Calculations on a Zr-on-Si substitution in 4H-SiC in P63mc, no. 186 (4H, Si k site, neutral defect, directionally averaged) with r²SCAN + T-matrix and Boltzmann transport (remark: this method missed its lab check; rough, as it's largely extrapolated to long waves) yield a lattice thermal conductivity κL (300 K, 1e21 defects/cm³) of 61.5 W m-1 K-1.